Simulation summary

Nb2V2Pt (Pm), Pm ordering, 55% unlike pairs; revTPSS; density of electronic states g(E) within roughly 0.4 eV on either side of the Fermi level 1.144 states/eV per atom